Computed values

Within DFT (PBE), HfZrO4 [P21/c] is found to have a relative total energy (P21 phase taken as zero) of 33.92 meV per atom.